A La(Sr) center in ordered Ba₀.₇₅Sr₀.₂₅S (space group Pm-3m) (1/4 substitution) was studied in DFT (PBE), where its calculated maximum gap around the Fermi energy equals 2.118 eV and its calculated E_gap (HOMO-LUMO) equals 0.000 eV. Within r2SCAN meta-GGA, GaAlInN3 (space group P3m1) is found to have a calculated maximum gap around the Fermi energy of 2.031 eV and a calculated E_gap (HOMO-LUMO) of 2.031 eV.